According to r2SCAN, HoBeB4 in Cmmm has a r2SCAN resistivity of a square wire of width 8 nm at 300 K of 15.9 μΩ cm.
According to r2SCAN+U+rVV10, CuBF5 in P4/n has a largest site-resolved magnetic moment of 0.81 μB, a saturation magnetization of 0.00 T and an energetic preference for ferromagnetism over the lowest-lying alternative ordering of -48 meV per magnetic atom.
At the r2SCAN level, ordered Mg0.75Zn0.25O2 in R-3 shows an ε_elec from r2SCAN of 3.07.
At the Boltzmann equation in r2SCAN+U level, delafossite CuRhO2 in R-3m (temperature: 300) shows a r2SCAN+U direction-averaged lattice thermal conductivity κL at 300 K of 73.1 W/m·K, a κ_lat along the lowest-conductivity axis (T = 300 K, BTE, r²SCAN+U) of 68.36 W/m·K, a r2SCAN+U Boltzmann-transport phonon thermal conductivity anisotropy factor (highest/lowest direction) at T = 300 K of 1.10, a mean relative phonon linewidth at 300 K (BTE, r2SCAN+U) of 0.66 % and a coherence fraction κC/κL at 300 K (r2SCAN+U, BTE) of 0.09 %.
At the r2SCAN+rVV10 level, Rb2MgHgCdTe4 in I222 shows a shear modulus of elasticity of 9 GPa and an elastic modulus of 23 GPa.
At the derived from AMSET without the carriers' screening of phonons (r2SCAN's bands fitted to HSE06's, with spin-orbit coupling), and from the phonons' Boltzmann equation (r2SCAN+rVV10) level, Sn3BaS4 in Pm shows a peak p-type ZT at 600 K with the lattice thermal conductivity scaled from 300 K of 0.37.
According to r2SCAN, the (001) surface of CuAl4As3TeSe in Imm2 (remark: may be polar) has a surface energy σ of 0.99 J m-2.
At the r2SCAN+U level, NiMgP2O7 in P2_1 shows a shear modulus of elasticity of 42 GPa and an elastic modulus of 101 GPa.